DFT results

Task: estimate the DFT (r2SCAN) result for K3B2Ta2NbO12 in Amm2, no. 38.
Answer: energy of mixing from K3B2Ta3O12 and K3B2Nb3O12 in the P-62m structure 0.001 meV/atom